First-principles data

Task: estimate the LDA result for a neutral Si-on-Ge antisite defect (SiGe) (site 2 of 4) in triclinic Si8CGe7 (P1, No. 1) (32-atom supercell, elemental reference states) (remark: doubtful: it includes the strain energy of another functional's geometry).
Answer: ΔEf 0.0 eV

Q: What does GGA-PBEsol give for a P atom occupying an O lattice site (PO) in B1 MgO (on 1 of 16 sublattice sites)?
A: The ΔE_sub is 9.6 eV.